With PET-OMAD-S (machine-learned potential), we obtain for La incorporated on the Ba sublattice in tetragonal Ba1 Pt1 Si3 (space group No. 107) (on 1 of 5 sublattice sites) a substitutional energy of -1.06 eV.

Calculations on the Fe2P-type Pd2Ge(10-10) surface (5.8 Å thick film) with PET-OMAD-S (machine-learned potential) yield a surface formation energy of 1.50 J/m².

With GGA-PBEsol, we obtain for Al incorporated on the Ge sublattice (site 5 of 5) in monoclinic ordered Si0.5Ge2.5N4 (space group No. 6) (on 1 of 10 sublattice sites) an a-axis length of 7.982 Å, a length of lattice vector b of 3.048 Å, a cell parameter along the c axis of 8.004 Å, an average of the 4 shortest interatomic distances from the doping site of 1.857 Å and a lattice volume change on a per-atom basis of 0.303 %.

With GGA-PBE, we obtain for hexagonal Co1 Zn1 (space group No. 194) an a-axis length of 2.604 Å, a cell parameter along the c axis of 8.349 Å, a density ρ of 8.419 g/cm^3, an average nearest-neighbor distance of 2.572 Å and a shortest interatomic distance d_min of 2.572 Å.

Calculations on orthorhombic Cl4 Ge1 Pb1 (space group No. 31) with revTPSS yield a me* of 0.74 m₀.

Calculations on a (10-10) slab of hexagonal SiC (silicon carbide) (space group No. 194) (5.0 Å thick film) with GGA-PBEsol yield a surface formation energy of 2.93 J/m². As measured, SiC (phase not stated) has a mean surface energy of 2.8 J/m² (ceramic).

With GGA-PBE, we obtain for the (10-10) surface of NiAs-type IrSn (space group P63/mmc) (13.8 Å film) a workfunction of 4.39 eV.

With GGA-PBEsol, we obtain for a (11-20) slab of AlN (aluminum nitride) (7.8 Å thick film) an EA of 3.03 eV. In the lab, AlN (wurtzite, P63mc) shows an electron affinity of 1.9 eV (298 K).

Calculations on the monoclinic Pt1 Se1 Te1(010) surface (space group No. 8) (5.9 Å thick film) with rev-vdW-DF2 (remark: doubtful: it includes the strain energy of another functional's geometry) yield a surface formation energy of 0.93 J/m².

With GGA-PBEsol, we obtain for the hexagonal Li2 Pt1(11-20) surface (space group No. 191) (10.4 Å thick film) a workfunction of 3.59 eV.

With HSE, we obtain for a 2D form of trigonal Mo1 Se1 Te1 (space group No. 156) (1-layer) a computed direct band gap of 1.946 eV.

With GGA-PBE, we obtain for tetragonal Ba1 Ca2 N1 Sb1 (space group No. 123) a computed Eg of 0.00 eV.

With PBE+D3(BJ), we obtain for monoclinic indium monoselenide (space group No. 12) a mean atomic volume of 25.8 Å³ per atom.

Calculations on the (010) surface of W2GeSi3 (space group Amm2) (6.9 Å film) with PET-OMAD-S (machine-learned potential) yield a surface formation energy of 2.12 J/m².

With GGA-PBE, we obtain for Li incorporated on the Cd sublattice (site 2 of 3) in trigonal Cd3 Mg1 S6 Zn2 (space group No. 156) (on 1 of 9 sublattice sites) an a-axis length of 4.011 Å, a cell parameter along the c axis of 20.01 Å, an average of the 4 shortest interatomic distances from the doping site of 2.412 Å and a lattice volume change on a per-atom basis of -1.565 %.

With vdW-DF-C09, we obtain for a neutral N monovacancy (next to 3 Al and 1 Sc) in trigonal Al2 In1 N4 Sc1 (space group No. 156) (supercell size: 32 atoms, reference: pure elements) (remark: doubtful: it includes the strain energy of another functional's geometry) an E_form of 5.10 eV.